isolated CH4 molecule on an unsupported h-BN monolayer containing a 13-atom pore (three rings around one B) with one H on each of the 9 rim atoms by RPBE-D3(0) on r2SCAN+rVV10 geometries (remark: r2SCAN+rVV10 missed its lab check on the few such cases measured) => adsorption energy (in its physisorption well on the way out, negative if bound) -0.224 eV, adsorption energy (in its physisorption well on the way in, negative if bound) -0.221 eV
isolated H2S molecule on unsupported graphene with a V_10 pore (two fused hexagons removed) terminated by 8 H atoms, one per edge atom by rev-vdW-DF2 on r2SCAN+rVV10 geometries (remark: r2SCAN+rVV10 missed its lab check on the few such cases measured) => adsorption energy (in its physisorption well, negative if bound) -0.254 eV
clean InAs(001) β2(2×4), reaction Sb2(g) → Sb2* (adsorption of a growth species), 2.96 nm² simulation cell by r2SCAN+rVV10 (remark: not checked against measurements) => adsorption energy (negative if bound) -1.87 eV
bare AlSb(110) surface, reaction GaCl(g) → GaCl* (adsorption of a growth species), 1.61 nm² simulation cell by RPBE//r2SCAN+rVV10 (remark: not checked against measurements) => adsorption energy (negative if bound) -0.84 eV
bare A face of GaAs(111) reconstructed with 2×2 periodicity, reaction InCl(g) → InCl* (adsorption of a growth species), 1.66 nm² simulation cell by r2SCAN+rVV10 (remark: not checked against measurements) => adsorption energy (negative if bound) -0.65 eV
bare A face of InP(111) reconstructed with 2×2 periodicity, reaction GaCH3(g) → GaCH3* (adsorption of a growth species), 1.80 nm² simulation cell by rev-vdW-DF2//r2SCAN+rVV10 (remark: not checked against measurements) => adsorption energy (negative if bound) -1.96 eV
atomic Cl on the Ru(10-10) surface, 1.4 Cl atoms/nm², most stable site by r2SCAN+rVV10 on rescaled rev-vdW-DF2 geometries (remark: the same calculation in rev-vdW-DF2 missed its lab check on pure metals) => adsorption energy (Cl taken from gaseous HCl minus ½ H2, negative if exothermic) -1.83 eV